Calculated properties

cubic antiperovskite InMn<sub>3</sub>N
functional: r2SCAN meta-GGA
theoretical density: 7.181 g/cc
mean nearest-neighbour (NN) spacing: 2.209 Å
cell length a: 4.080 Å
mean In-site bond distance (CN = 12): 2.885 Å
experiment: a = 4.021 Å (cubic, 298 K)

n = 2 Ruddlesden–Popper Ti<sub>2</sub>Sr<sub>3</sub>O<sub>7</sub>, +0.8% (001) biaxial strain
functional: r2SCAN meta-GGA
energy relative to the unstrained structure: 1.568 meV per atom
average in-plane stress (tensile positive): 2.392 GPa

CuGaSeS (space group Cc)
functional: DFT-LDA
volume per atom: 19 A^3/atom

GeH<sub>3</sub>Cl (space group No. 36), at a pressure of 1.5 GPa
functional: HSE06+D3
remark: without LO-TO splitting
highest phonon wavenumber at q = 0 (without LO–TO splitting): 2248 cm^-1

AuNi<sub>4</sub>Zr (space group No. 216)
functional: r²SCAN-L
volume per atom: 13 A^3/atom

AlIn<sub>2</sub>GaN<sub>4</sub> (space group No. 65)
functional: HSE06 hybrid DFT
calculated lowest direct bandgap: 1.845 eV

ScYO<sub>3</sub> (space group No. 74), at a pressure of 15 GPa
functional: DFT (PBEsol)
remark: without LO-TO splitting
highest phonon wavenumber at q = 0 (without LO–TO splitting): 777 cm^-1

Au<sub>3</sub>GeBi<sub>2</sub> (space group No. 139)
functional: optB88-vdW
volume per atom: 25 A^3/atom

HgBeGeS<sub>4</sub> (space group No. 82)
functional: HSE06 hybrid DFT
theoretical density: 4.622 g/cc
mean nearest-neighbour (NN) spacing: 2.193 Å
cell length a: 5.495 Å
length of lattice vector c: 9.768 Å
mean S-site bond distance (CN = 3): 2.298 Å

SnSrF<sub>6</sub> (space group No. 166)
functional: LDA+U
volume per atom: 13 A^3/atom

scheelite WSrO<sub>4</sub>
functional: DFT (PBEsol)
bulk modulus: 72 GPa
experiment: bulk modulus = 64 GPa

InAl2P2Bi (space group Cm)
functional: r²SCAN+D3(BJ)
remark: doubtful: it includes the strain energy of another functional's geometry
formation energy: -0.3 eV atom⁻¹

fluorite CaF<sub>2</sub>
functional: evGW@r²SCAN
calculated E<sub>gap</sub>: 12.1 eV
experiment: band gap = 12.5 eV

Sc2C3N6 (space group C2/m)
functional: PET-MAD-S 1.6 (machine-learned potential)
bulk modulus: 117 GPa

AlZn<sub>2</sub>AgS<sub>4</sub> (space group No. 121)
functional: DFT (PBEsol)
remark: doubtful
lattice thermal conductivity perpendicular to the c axis at 300 K: 5.382 W/mK

Ni<sub>2</sub>Si (space group No. 59)
functional: r2SCAN meta-GGA
calculated E<sub>gap</sub>: 0.0 eV
experiment: Ni2Si (Pnma): band gap = 0 eV (metallic, no gap)